Q: What does PBEsol give for SnMgO$_{2}$ (P2$_{1}$/m, No. 11)?
A: The E$_{f}$ is -1.89 eV/atom.

Q: What does r2SCAN+D3(BJ) give for In$_{6}$S$_{2}$Se$_{2}$Te$_{5}$ (C2/m, No. 12) (constrained to the Sb$_{6}$S$_{2}$Se$_{2}$Te$_{5}$ lattice)?
A: The average nearest-neighbor distance is 2.716 angstrom and the d$_{avg}$ (In site to first-shell neighbours) is 2.905 angstrom.